Calculated properties

With PBEsol on r2SCAN geometries, we obtain for Ga on Ta's site in amorphous Ru37Ta37N26 (mean over sites) (remark: not checked against measurements; a learned potential made the glass; only 2 sites gave a value) a substitution energy (against bulk Ga and bulk Ta) of 1.61 eV. Calculations on P on Ti's site in amorphous TiB2 (mean over sites) with PBEsol on r2SCAN geometries (remark: not checked against measurements; a learned potential made the glass) yield a substitution energy (against bulk P and bulk Ti) of 3.54 eV. With RPBE on rescaled rev-vdW-DF2 geometries, we obtain for In substituting for one Ti atom 4.6 Å beneath the Si/Ti-terminated (131) surface of C54 TiSi₂ (axes a < b < c) (remark: the same calculation in rev-vdW-DF2 missed its lab check on pure metals) a substitution energy (In taken from gaseous InH3 minus 3/2 H2, Ti returned to solid Ti) of 2.03 eV. Calculations on one rhodium atom incorporated on the niobium sublattice of NbSi₂ at 1.2 Å below the silicon-terminated (10-12) face with rev-vdW-DF2 (remark: this method missed its lab check on pure metals) yield a substitution energy (Rh taken from solid Rh, Nb returned to solid Nb) of -0.06 eV and a segregation energy (from the like site 4.1 Å deep, negative if this site is favored) of -0.95 eV. Calculations on Ta in place of one Al atom in the top plane of the Al-terminated NiAl(100) surface with rev-vdW-DF2 (remark: this method missed its lab check on pure metals; the clean slab may be magnetic) yield a substitution energy (Ta taken from solid Ta, Al returned to solid Al) of 1.65 eV. With RPBE on r2SCAN geometries, we obtain for Ti substituted at the W position in non-crystalline W₅₀Si₂₀N₃₀ (mean over sites) (remark: not checked against measurements; a learned potential made the glass) a substitution energy (against bulk Ti and bulk W) of -1.85 eV. With r2SCAN+rVV10 on rescaled rev-vdW-DF2 geometries, we obtain for a single Ga-for-Ta substitution 0.9 Å deep in the N-terminated ε-TaN(10-11) slab (remark: the same calculation in rev-vdW-DF2 missed its lab check on pure metals; metastable, as a structure with a displaced host atom lies lower) a substitution energy (Ga taken from gaseous GaH3 minus 3/2 H2, Ta returned to solid Ta) of 0.93 eV and a segregation energy (from the like site 3.3 Å deep, negative if this site is favored) of -1.05 eV. Calculations on a substitutional Ni atom in the top layer of Ru(10-11) with r2SCAN+rVV10 on rescaled rev-vdW-DF2 geometries (remark: the same calculation in rev-vdW-DF2 missed its lab check on pure metals) yield a substitution energy (Ni taken from ferromagnetic solid Ni, Ru returned to solid Ru) of -0.17 eV and a segregation energy (from the like site 4.4 Å deep, negative if this site is favored) of -0.62 eV. With RPBE on rescaled rev-vdW-DF2 geometries, we obtain for Ti(0001) with one Ti atom 4.5 Å below the surface replaced by Zr (remark: the same calculation in rev-vdW-DF2 missed its lab check on pure metals; magnetic, but relaxed without spin) a substitution energy (Zr taken from solid Zr, Ti returned to solid Ti) of 0.18 eV. With rev-vdW-DF2, we obtain for Cu(110) with one Cu atom 1.2 Å below the surface replaced by Rh (remark: this method missed its lab check on pure metals) a substitution energy (Rh taken from solid Rh, Cu returned to solid Cu) of 0.05 eV and a segregation energy (from the like site 3.7 Å deep, negative if this site is favored) of 0.10 eV. Calculations on Sb substituted at the W position in non-crystalline W₆₄B₂₀N₁₆ (mean over sites) with RPBE on r2SCAN geometries (remark: not checked against measurements; a learned potential made the glass) yield a substitution energy (against bulk Sb and bulk W) of 2.74 eV. Calculations on Pt substituted at the Ta position in non-crystalline Ta₄N (mean over sites) with r²SCAN (remark: not checked against measurements; a learned potential made the glass) yield a substitution energy (against bulk Pt and bulk Ta) of -0.23 eV. With RPBE on rescaled rev-vdW-DF2 geometries, we obtain for Ga_Ni in NiSi(010) (Ni/Si-terminated, site depth 0.1 Å) (axes b < a < c, Ga relaxes off the site) (remark: the same calculation in rev-vdW-DF2 missed its lab check on pure metals) a substitution energy (Ga taken from gaseous GaH3 minus 3/2 H2, Ni returned to ferromagnetic solid Ni) of -0.74 eV and a segregation energy (from the like site 5.0 Å deep, negative if this site is favored) of -1.97 eV. With r2SCAN+rVV10 on rescaled rev-vdW-DF2 geometries, we obtain for Sc in place of one W atom 4.6 Å below the W(100) surface (remark: the same calculation in rev-vdW-DF2 missed its lab check on pure metals) a substitution energy (Sc taken from solid Sc, W returned to solid W) of 0.82 eV. Calculations on a substitutional Ir atom in the top layer of Pd(111) with BEEF-vdW on rescaled rev-vdW-DF2 geometries (remark: the same calculation in rev-vdW-DF2 missed its lab check on pure metals) yield a substitution energy (Ir taken from solid Ir, Pd returned to solid Pd) of 0.93 eV and a segregation energy (from the like site 4.5 Å deep, negative if this site is favored) of 0.45 eV. With r2SCAN+rVV10 on rescaled rev-vdW-DF2 geometries, we obtain for the IrAl(110) slab with one Sc atom substituted at the Ir site 2.3 Å below its Al/Ir-terminated surface (remark: the same calculation in rev-vdW-DF2 missed its lab check on pure metals) a substitution energy (Sc taken from solid Sc, Ir returned to solid Ir) of 0.39 eV and a segregation energy (from the like site 4.4 Å deep, negative if this site is favored) of -1.16 eV. Calculations on Ir in place of one Si atom in the top plane of the Si-terminated IrSi(011) surface (axes b < a < c) with BEEF-vdW on rescaled rev-vdW-DF2 geometries (remark: the same calculation in rev-vdW-DF2 missed its lab check on pure metals) yield a substitution energy (Ir taken from solid Ir, Si returned to solid Si) of 2.43 eV. Calculations on substitutional Ir replacing one Si atom in the outermost plane of the Si-terminated MnP-type RhSi(011) surface (axes b < a < c) with BEEF-vdW on rescaled rev-vdW-DF2 geometries (remark: the same calculation in rev-vdW-DF2 missed its lab check on pure metals) yield a substitution energy (Ir taken from solid Ir, Si returned to solid Si) of 2.71 eV and a segregation energy (from the like site 4.2 Å deep, negative if this site is favored) of -0.84 eV. With r2SCAN+rVV10 on rescaled rev-vdW-DF2 geometries, we obtain for Zr in place of one Pt atom 4.0 Å below the Si-terminated PtSi(011) surface (axes b < a < c) (remark: the same calculation in rev-vdW-DF2 missed its lab check on pure metals) a substitution energy (Zr taken from solid Zr, Pt returned to solid Pt) of 0.68 eV. Calculations on substitutional Nb on the Ni site 3.8 Å below the Ni-terminated δ-Ni₂Si(100) surface (axes b < a < c) with BEEF-vdW on rescaled rev-vdW-DF2 geometries (remark: the same calculation in rev-vdW-DF2 missed its lab check on pure metals; the clean slab may be magnetic; a whole plane shifted sideways, so it may depend on the slab's size) yield a substitution energy (Nb taken from solid Nb, Ni returned to ferromagnetic solid Ni) of 1.19 eV. Calculations on substitutional Ir at the W site 5.1 Å below the Si-terminated (112) surface of tetragonal WSi₂ with r2SCAN+rVV10 on rescaled rev-vdW-DF2 geometries (remark: the same calculation in rev-vdW-DF2 missed its lab check on pure metals) yield a substitution energy (Ir taken from solid Ir, W returned to solid W) of 0.10 eV. With r²SCAN, we obtain for Bi substituted at the W position in non-crystalline Ta₄₀W₃₅Si₂₅ (mean over sites) (remark: not checked against measurements; a learned potential made the glass; only 2 sites gave a value) a substitution energy (against bulk Bi and bulk W) of 3.02 eV. Calculations on Sc in place of one Al atom 2.1 Å below the Al/Co-terminated CoAl(110) surface with BEEF-vdW on rescaled rev-vdW-DF2 geometries (remark: the same calculation in rev-vdW-DF2 missed its lab check on pure metals) yield a substitution energy (Sc taken from solid Sc, Al returned to solid Al) of 0.63 eV and a segregation energy (from the like site 4.1 Å deep, negative if this site is favored) of -0.05 eV. Calculations on the H_Al defect 2.7 Å beneath the Al-terminated (110) surface of γ-TiAl (indices of the four-atom cell, H sits at the side of the vacancy, whose formation is included) with RPBE on rescaled rev-vdW-DF2 geometries (remark: the same calculation in rev-vdW-DF2 missed its lab check on pure metals) yield a substitution energy (H taken from gaseous ½ H2, Al returned to solid Al) of 2.19 eV and a segregation energy (from the like site 5.5 Å deep, negative if this site is favored) of 0.08 eV.